CoNi₄ [I4/m, #87], shear strain of +1.5% between the [110] and [001] directions
functional: DFT (PBEsol)
density of states N(E) averaged over approximately E_F ± 0.2 eV: 1.319 states/eV per atom
spin polarization ratio near the Fermi energy: -74.80 %
maximum site-projected spin moment: 1.708 μ_B
ΔE vs. the undeformed cell: 1.159 meV/atom
shear component of the stress tensor: 2.393 GPa

BaLuTe₂F [P4/mmm, #123]
functional: DFT (PBEsol)
heat of formation: -2.2 eV atom⁻¹

As [Pm3̄m, #221]
functional: DFT-LDA
density of states N(E) averaged over approximately E_F ± 0.2 eV: 0.422 states/eV per atom
mean carrier speed at the Fermi energy: 16.51 10⁵ m/s

Pt2TiTeSe5 [Cm]
functional: HSE06 hybrid DFT
remark: doubtful: it includes the strain energy of another functional's geometry
heat of formation: -0.6 eV atom⁻¹